Calculated properties

DFT (r2SCAN) gives Ag_Rh at the Σ3 (112)[1$\bar{1}$0] STGB in CsCl-type RhAl (most favorable segregation site, 1 solute per 0.87 nm²) a solute-to-nearest-Al distance for the Ag solute of 2.61 Å, a solute-to-nearest-Rh distance for the Ag solute of 2.72 Å, a QTAIM charge of the Ag solute of -0.97 e and an atomic volume of the Ag solute (Voronoi) of 14.6 Å³.